Computed values

When a Zn atom (bonded to 4 O and 1 H; to 4 O without the defect; 2.05 Å from the defect) at interstitial H (charge -1; as H on metal; nearest metals Zn at 1.7 Å, Ga at 2.0 Å, Zn at 2.0 Å, Ga at 3.1 Å and Zn at 3.2 Å) in amorphous oxide with a metal composition of In:Ga:Zn = 2:1:2 is calculated with LAK on r²SCAN geometries (remark: such values missed their lab check; a learned potential made the glass; usually not the lowest form at this charge), the ⁶⁷Zn C_Q is 19.3 MHz.
We ran RPBE//rev-vdW-DF2 on AlCpCl2 adsorbed on Al/Ru-terminated RuAl(110) (remark: the same calculation in rev-vdW-DF2 missed its lab check; an adsorbate's ring lies on the surface, and has nearly left its metal) and found that its energy of adsorption (negative = exothermic) is -1.51 eV and its formation energy (reference phases: Al(s), CH4(g), HCl(g), H2(g)) is 2.91 eV.